Simulation summary

When the Rh-Zn-In compound Rh3Zn2In (P4/mmm, tetragonal) is calculated with LDA (remark: doubtful: it includes the strain energy of another functional's geometry), the heat of formation is -0.44 eV/atom.